BaZrN2 (I-42d)
functional: r2SCAN meta-GGA
distance to the convex hull: 83 meV per atom
cohesion energy: 5.78 eV atom⁻¹
crystallographic density Dx: 5.48 g cm⁻³

LiTlSrBr4 (P21/m)
functional: r2SCAN+rVV10
conduction-band effective mass: 0.87 m_0

C12H12BiI3N2 (P-1)
functional: HSE06 hybrid DFT
calculated bandgap: 3.30 eV

Ca2Rh5Ga2Sn (P4/mbm)
functional: r2SCAN meta-GGA
imaginary dielectric function ε2 (interband only) at 0.5 eV: 52
imaginary dielectric function ε2 (interband only) at 0.75 eV: 31
imaginary dielectric function ε2 (interband only) at 1 eV: 19
imaginary dielectric function ε2 (interband only) at 1.25 eV: 24
imaginary dielectric function ε2 (interband only) at 1.5 eV: 21
imaginary dielectric function ε2 (interband only) at 2 eV: 20